Calculated properties

r2SCAN+rVV10 predicts that Ba2SrPd (space group Immm) has a shortest Sr–Pd bond length of 3.06 Å and a shortest Ba–Pd bond length of 3.12 Å.

r2SCAN+U gives tetragonal CaMg30MnO32 (space group P4/mmm) a shortest Mg–O bond length of 2.01 Å, a shortest Mn–O bond length of 2.06 Å and a shortest Ca–O bond length of 2.18 Å.

r2SCAN+rVV10 gives monoclinic Na2TmYTe4 (space group P2/m) a shortest Tm–Te bond length of 3.05 Å, a shortest Y–Te bond length of 3.08 Å and a shortest Na–Te bond length of 3.19 Å.

DFT (r2SCAN) gives tetragonal BaNiSn3 (space group I4mm) a shortest Ni–Sn bond length of 2.55 Å and a shortest Ba–Sn bond length of 3.51 Å.

r2SCAN+rVV10 gives cubic Y4SbTe3 (space group Pm-3m) a shortest Y–Sb bond length of 3.07 Å and a shortest Y–Te bond length of 3.07 Å.

DFT (r2SCAN) predicts that tetragonal BaEuZr2O6 (space group P4/mmm) has a shortest Zr–O bond length of 2.05 Å, a shortest Eu–O bond length of 2.91 Å and a shortest Ba–O bond length of 2.95 Å.

r2SCAN+rVV10 gives BaSnP2Se8 (space group P-3) a shortest P–Se bond length of 2.15 Å, a shortest Sn–Se bond length of 2.73 Å and a shortest Ba–Se bond length of 3.63 Å.

DFT (r2SCAN) gives hexagonal Cu6GeNbS8 (space group P6_3mc) a shortest Cu–S bond length of 2.26 Å, a shortest Ge–S bond length of 2.26 Å and a shortest Nb–S bond length of 2.31 Å.